Simulation summary

With PBEsol, we obtain for tetragonal intermetallic NaTbTl4Pb2 (I4/mmm, No. 139) (remark: 4f moments left out) a net magnetization of 0.00 Bohr magnetons per atom. With r²SCAN+rVV10, we obtain for cubic antiperovskite Ba3SbN (Pm-3m) a net magnetization of 0.00 Bohr magnetons per atom.